First-principles data

Crystal & Symmetry & Case & Functional & Remark & Result \\
\hline
reaction (CF$_3$)$_2$CHOH(g) + e⁻ → CF$_3$CHOH⁺(g) + CF$_3$⁻(g) + e⁻ & - & parent molecule: hexafluoroisopropanol & r2SCAN-D4//ωB97X-D3(BJ) & not checked against measurements & thermodynamic threshold energy at 0 K 10.29 eV \\
H adsorbed on free-standing single-layer InSe & - & - & HSE06 & the same atoms are lower as another defect; such sites, shapes and spins missed their lab check & height of the H atom above the outermost atomic plane (q = 0) 1.23 angstrom; H Bader charge, charge state 0 -0.06 e; total spin magnetization for charge state -1 0.0 μB; d(H–In) to the nearest neighbour at q = -1 1.73 angstrom; height of the H atom above the outermost atomic plane (q = -1) 2.42 angstrom; H Bader charge, charge state -1 -0.34 e \\
cubic boron arsenide & - & substitutional Sb on the As site ($\mathrm{Sb_{As}}$), neutral, 1e20 defects/cm³ & r2SCAN + T-matrix and Boltzmann transport & this method missed its lab check & lattice thermal conductivity κ$_L$ at 300 K in the mass-only approximation for defect scattering 223 W m-1 K-1; κ$_L$ (300 K, defect IFC perturbation only) 709 W m-1 K-1 \\
amorphous HfO2 & - & one Kr atom, at one cell's lowest site, centred 0.72 Å from the nearest atom of the undisturbed glass, closest contact Kr to O 2.62 Å & PBE0-D3(BJ) on r2SCAN+rVV10 geometries & not checked against measurements; a learned potential made the glass; bonds of the glass change & energy of solution from the gas phase (negative if energetically favourable) 2.07 eV \\
(0001) face of 4H-SiC with a single OH on every outermost silicon & - & tricarbonyl(trimethylenemethane)ruthenium adsorbed, 0.98 nm² cell, gas at 10 Pa & transition-state theory on ωB97M-V//r2SCAN+rVV10 & not checked against measurements; on the hexagonally stacked one of this polytype's two terraces & log10 of the fractional coverage of physisorbed or chemisorbed intact molecules in equilibrium with the gas at 250 °C, not counting reactions -8.8 \\
second intermediate in the aqueous cleavage of the Si-O bond of SiH(OH)2-OSiH3 (a cluster model of hydrogen silsesquioxane) by HF & - & 3 further explicit waters, etchant at 1 mol/L, associative path; at this point: adduct & ωB97M-V/SMD//B3LYP-D4 & - & bond order (Wiberg) of the Si–O linkage to the departing fragment 0.35; q$_{IAO}$(central Si) 1.69 e; charge of the departing O atom in the intrinsic atomic orbital basis -0.85 e; Si–F Wiberg index for the newly created bond 0.52 \\
arsenic triselenide & C2/m, monoclinic & O at an interstitial site ($\mathrm{O_{i}}$) & DD-RSH-CAM & - & O–As nearest-neighbour bond length for charge 0 1.73 angstrom; O–As nearest-neighbour bond length for charge -2 1.74 angstrom \\
the gas-phase dissociation Ta(NEt2)2 → Ta(NEt2) + NEt2 & - & - & B2GP-PLYP-D3(BJ)//ωB97X-D3(BJ) & not checked against measurements; spin-contaminated & dissociation energy at 0 K 4.15 eV \\
Ir on Cu's site in amorphous Cu50Zr50 & - & mean over sites & PBEsol on r2SCAN geometries & the same calculation in r2SCAN missed its lab check; a learned potential made the glass; sites were chosen for an easy hop of the host's atom & difference in vacancy-mediated diffusion activation energy from Cu self-diffusion, taken as barrier difference less vacancy binding energy 0.06 eV \\
Si(111) with a single chlorine atom chemisorbed on each first-layer silicon atom & - & etch step (*Si)3SiCl + MeOH(g) → (*Si)3Si(OCH3) + HCl(g) (MeOH replacing Cl), 1.15 nm² cell & r2SCAN+rVV10 & - & Si-O distance at the transition state (a bond that the reaction forms) 1.86 Å; Cl-H distance at the transition state (a bond that the reaction forms) 1.87 Å; oxygen–hydrogen separation in the transition state for the bond that breaks 1.02 angstrom; silicon–chlorine separation in the transition state for the bond that breaks 2.67 angstrom \\
a-MoO$_3$ with 4.1 OH/nm² (Mo native oxide model) & - & bis(2,4-dimethylpentadienyl)ruthenium adsorbed, 1.46 nm² cell & transition-state theory on rev-vdW-DF2//r2SCAN+rVV10 & not checked against measurements; a structure isn't fully relaxed; includes a surface proton's move; its electronic state is in doubt; one patch of a glass that a learned potential made; with estimated vibrations & activation energy of non-dissociative desorption at 250 °C (Arrhenius) 1.23 eV; 150 °C rate constant for desorption as the intact molecule, as log10(k/s⁻¹) 7.1; 250 °C rate constant for desorption as the intact molecule, as log10(k/s⁻¹) 9.9; 350 °C rate constant for desorption as the intact molecule, as log10(k/s⁻¹) 11.8; 450 °C rate constant for desorption as the intact molecule, as log10(k/s⁻¹) 13.1 \\
a-InGaZnO$_4$ at a low density of 5.24 g/cm³ & - & O atom (bonded to 2 In, 1 Ga and 1 Zn; 2.84 Å from the defect) at an O vacancy holding two H (charge 0; as two H on metals; the missing O was bonded to 2 Ga and 1 Zn; nearest metals Ga at 1.9 Å, Zn at 2.1 Å, Ga at 2.2 Å, In at 3.4 Å and Ga at 3.7 Å) & r2SCAN & not checked against measurements; a learned potential made the glass; with the core hole its sign may differ & initial-state oxygen 1s core-electron binding energy minus its mean value in the film without defects 0.05 eV; defect-induced initial-state shift in the O 1s binding energy of the same atom 0.04 eV \\
CaMgSi$_2$O$_6$ in the amorphous state & - & reaction Mg-O + H2O → Mg-OH + H-O of one molecule with one Mg-O bond, at one 1.97 Å bond picked as typical, with the attacked Mg bonded to 6 O, and the leaving O to 1 Si, 1 Mg and 1 Ca at angles of 101° and 129° to the bond & rev-vdW-DF2 on r2SCAN+rVV10 geometries & the same calculation in r2SCAN+rVV10 missed its lab check on reaction energies; a learned potential made the glass; other bonds change too; the search is unsure in glasses with a metal; the attacked bond doesn't fully break & overall reaction energy from the free gas molecule and guest-free glass to the product (negative if downhill) 0.31 eV \\
Ni in place of one Al atom 2.7 Å below the Al-terminated γ-TiAl(110) surface & - & indices of the four-atom cell & rev-vdW-DF2 & - & Δz of Ni from the topmost clean-surface atoms (positive outward) -2.82 angstrom; Ni off-centering distance 0.09 angstrom; r(Ni–nearest Al) 2.65 angstrom; r(Ni–nearest Ti) 2.79 angstrom; Bader effective charge of Ni -1.38 e; maximum displacement of the host atoms 0.15 angstrom \\
freestanding monolayer 2H-MoTe$_2$ with O$_2$ at the Te site & - & - & rev-vdW-DF2 & a lower bound, as the guest's own compounds aren't counted; not checked against measurements & energy of formation when neutral, molybdenum-rich, taking oxygen from O$_2$ gas -3.13 eV; energy of formation when neutral, tellurium-rich, taking oxygen from O$_2$ gas -2.87 eV \\
α-quartz silica & - & oxygen–silicon divacancy ($\mathrm{V_{O}}$–$\mathrm{V_{Si}}$), net spin 1 μB at charge +1 and 0 μB at charge 0 & r2SCAN & one charge is never the lowest (negative U); such values missed their lab check & ħΩ (charge +1, +1/0 configuration coordinate) 31 meV; reorganization energy in charge state 0, from the optimized geometry of charge state +1 1.88 eV; HR factor, q = 0, starting at the q = +1 geometry 44; ħΩ (charge 0, +1/0 configuration coordinate) 38 meV; spectral width of the emission at T = 0 K (e⁻ capture, initial q = +1) 0.76 eV \\
breaking of the Zr-O bond in a cluster model of ZrO$_2$, Zr(OH)$_2$F-OZr(OH)$_3$, on reaction with HF in the aqueous phase & - & 3 further explicit waters, etchant at 1 mol/L, a path on which the metal first binds the new group & ωB97M-V/SMD//B3LYP-D4 & this method missed its lab check; includes the metal's uptake of water; the metal may hold too few waters; forms with a further bridge, which can be much lower, were left out & electronic energy of the pre-reaction complex with respect to the separated reactants -153.6 kJ mol⁻¹; electronic energy of the first saddle point (Zr–F bond making with H transfer) relative to the separated-reactant asymptote -99.2 kJ mol⁻¹; ΔE$_{elec}$ (separated reactants → INT, bond intact, new metal-bound group other than H2O) -155.4 kJ mol⁻¹; ΔE(TS2, Zr–O cleavage) relative to separated reactants -149.3 kJ mol⁻¹; product complex (PC) electronic energy relative to infinitely separated reactants -162.0 kJ mol⁻¹ \\
an isolated pair of neutral Ge and Kr atoms & - & lowest electronic state found, spin-unrestricted & scalar-relativistic r2SCAN & - & ⟨S²⟩ at 0.6 Å 6.01; ⟨S²⟩ at 0.7 Å 2.02; ⟨S²⟩ at 0.8 Å 2.01; ⟨S²⟩ at 0.9 Å 2.01; ⟨S²⟩ at 1 Å 2.01; ⟨S²⟩ at 1.1 Å 2.01 \\
the gas-phase dissociation WClBr → WBr + Cl & - & - & B2GP-PLYP-D3(BJ)//ωB97X-D3(BJ) & not checked against measurements; a ground state's spin is unsure & dissociation energy at 0 K 4.58 eV \\
amorphous oxide of In and Ga in the atomic ratio 1:1 & - & O atom (bonded to 3 Ga; 2.88 Å from the defect) at interstitial H (charge -1; as H on metal; nearest metals In at 1.8 Å, Ga at 2.1 Å, In at 2.3 Å, Ga at 3.3 Å and In at 3.4 Å) & LAK on r2SCAN geometries & such values missed their lab check; a learned potential made the glass; usually not the lowest form at this charge & C_Q (e²qQ/h) of ¹⁷O 4.97 MHz \\
α-alumina & R-3c, rhombohedral & Al vacancy neighboring H at an interstitial site ($\mathrm{V_{Al}}$–$\mathrm{H_{i}}$), charge -2, C1 symmetry & HSE06 at r2SCAN's lattice & - & hydrogen–oxygen bond distance in the defect center 0.982 angstrom; d(H···O) from the defect H to the closest acceptor it faces 2.148 angstrom \\
zinc-blende AlAs & F-43m & P migration by the interstitial mechanism, path: the lowest for long-range travel, charge +1 & r2SCAN & a rival form or path lies close; not checked against measurements & lowest eigenvalue of the saddle-point elastic dipole tensor relative to the orientation-averaged ground state (positive for lattice expansion) -5.8 eV; middle principal value of the elastic dipole difference between the transition state and the orientational average of the ground state, positive for expansion -2.3 eV; maximum eigenvalue of the elastic dipole difference P$_{saddle}$ − ⟨P$_{gs}$⟩, with ⟨ ⟩ the average over orientations (positive = expansive) 7.8 eV \\
first intermediate in the aqueous cleavage of the Ga-O bond of Ga(OH)2(H2O)-OGa(OH)2(H2O) (a cluster model of Ga2O3) by HF2⁻ with NH4⁺ & - & 3 further explicit waters, etchant at 1 mol/L, its parts already together, a path on which the metal first binds the new group; at this point: with the bond whole and a new group other than water on the metal & B3LYP-D4/C-PCM & - & Ga–O(leaving group) distance 1.898 angstrom; Ga–F distance to the incoming group 1.825 angstrom; angle θ between the newly formed bond and the bond to the leaving group (LG) 106 ° \\
a-In–Ga–Zn–O with cation ratio In:Ga:Zn = 1:3:2 & - & In atom (neighbours O at 2.10, 2.13, 2.19, 2.27 and 2.45 Å; H at 1.99 Å; nearest metal Ga at 3.00 Å; 1.99 Å from the defect) at an O vacancy holding one H (charge 0; as H on metal; the missing O was bonded to 1 In and 2 Ga; nearest metals Ga at 1.6 Å, Ga at 1.9 Å, In at 2.5 Å, Zn at 3.3 Å and In at 3.5 Å) & HSE06 on r2SCAN geometries & not checked against measurements; a learned potential made the glass; it may ionize in a larger cell; this method's Ga and In couplings were 30 to 70% too small in two measured radicals; the isotropic part lacks core polarization; this form is never the stable one in HSE06 & isotropic hyperfine constant A$_{iso}$ of ¹¹⁵In 763 MHz; ¹¹⁵In hyperfine coupling tensor principal component (smallest in magnitude) 727 MHz; principal value of A(¹¹⁵In) with the second-largest magnitude 728 MHz; principal ¹¹⁵In hyperfine coupling constant of greatest magnitude 833 MHz \\
polar orthorhombic HfO$_2$ (space group 29) with cation-site La at 6.25% and compensating O vacancies on 1.56% of the O sublattice & - & (111) film at 0% biaxial strain, one quasi-random Hf30La2O63 cell, single domain, axis 1 the long one and 3 along the polarization as counted from fluorite & r2SCAN & not checked against measurements & elastic stiffness constant C$_{11}$ 343 GPa; elastic stiffness constant C$_{22}$ 375 GPa; elastic stiffness constant C$_{33}$ 380 GPa; elastic stiffness constant C$_{23}$ 125 GPa; elastic stiffness constant C$_{13}$ 103 GPa; elastic stiffness constant C$_{12}$ 131 GPa \\
gaseous Hf(OMe)4(thf) & - & thf: tetrahydrofuran & PBE0-D3(BJ) & - & dipole moment of the molecule, μ 2.44 D; highest occupied molecular orbital (HOMO) energy -7.14 eV; theoretical HOMO-LUMO energy gap 6.86 eV; E$_{ZPVE}$ 746.5 kJ mol⁻¹; S°_298 661 J/(mol K); harmonic wavenumber of the most intense infrared absorption 1217 cm-1 \\
bare (0001) face of ruthenium & - & inhibitor layer of aniline (bound by aniline → C6H6N* + ½ H2), 1.57 nm² cell & optB88-vdW//r2SCAN+rVV10 & r2SCAN+rVV10 missed its lab check on layers' densities and losses & reaction energy per added molecule from 0 to 0.6 per nm² -2.26 eV; reaction energy per added molecule from 0.6 to 1.3 per nm² -2.19 eV; reaction energy per added molecule from 1.3 to 1.9 per nm² -1.85 eV; reaction energy per added molecule from 1.9 to 2.5 per nm² -0.76 eV \\
trinickel silicide & Pm-3m, cubic & 0.2 at.% excess Si & r2SCAN + dilute-defect thermodynamics & this method missed its lab check on diffusion in compounds; uses lower magnetic states in which it wasn't relaxed & Q$_{eff}$ (300 °C, Si interstitial, formation + migration) 3.74 eV \\
amorphous oxide of In and Zn in the atomic ratio 1:1 & - & O atom (bonded to 3 In and 1 Zn; 3.67 Å from the defect) at an O vacancy (charge +2; the missing O was bonded to 4 In; nearest metals In at 2.1 Å, In at 2.3 Å, In at 2.6 Å, In at 2.7 Å and Zn at 3.0 Å) & r2SCAN & such values missed their lab check; a learned potential made the glass; includes a lasting rearrangement of the glass & C_Q (e²qQ/h) of ¹⁷O 2.57 MHz; EFG tensor asymmetry 0.56 \\
single gas-phase pair of neutral Xe and Ir atoms & - & lowest electronic state found, positive if the Ir end is positive & scalar-relativistic r2SCAN & - & dipole moment with the atoms 0.9 Å apart 4.44 D; dipole moment with the atoms 1 Å apart -1.36 D; dipole moment with the atoms 1.1 Å apart -1.93 D; dipole moment with the atoms 1.2 Å apart -0.95 D; dipole moment with the atoms 1.3 Å apart -0.27 D; dipole moment with the atoms 1.4 Å apart 0.08 D \\
decomposition of adsorbed Rh(CH$_3$)(PF$_3$)$_2$ to adsorbed Rh(PF$_3$)$_2$ and adsorbed CH$_3$ on the Rh(111) surface & - & - & harmonic transition-state theory on r2SCAN+rVV10//rev-vdW-DF2 & the same calculation in rev-vdW-DF2 missed its lab check on barriers; DFT didn't follow the whole path; the slab's lower magnetic state isn't used & 200 °C forward rate constant, log10(k/s⁻¹) 10.5; 300 °C forward rate constant, log10(k/s⁻¹) 10.8; 400 °C forward rate constant, log10(k/s⁻¹) 11.0; log10 of the reverse rate coefficient in s⁻¹ per surface site at 300 °C, for unit coverages of the reacting species 10.4 \\
surface-fluorinated monoclinic ZrO$_2$(-111) (F coverage: 18.0 atoms/nm²) & - & reaction ZrH3* + F* + H2(g) → ZrH4* + HF(g) at a top Zr atom (originally bonded to already come out onto the surface, 6.4 Å from its site, and has 6 F), in a rebuilt form of the surface, 1.33 nm² cell & rev-vdW-DF2//r2SCAN+rVV10 & not checked against measurements; includes a rearrangement of the surface; the surface has many rebuilt forms, and lower ones may exist; the surface is metastable, as it has a lower form & ligand-uptake reaction energy 2.09 eV \\